Calculated properties

At the TASK level, oxygen vacancy with incorporated nitrogen near the interface between amorphous HfO₂ and the amorphous In₂O₃ beneath it (5.4 Å deep in a-HfO₂, measured from interface 1) (remark: one site in one model; the passivant doesn't stay bonded at the defect; the defect moves or rebonds away from this site; a nearby site is lower; a lower state of another sort isn't counted; includes a wider rearrangement of the stack; an unsure charge correction; the same calculation in HSE06 missed its lab check) shows a transition level above valence band of amorphous In2O3 (+5/+4) of 1.09 eV.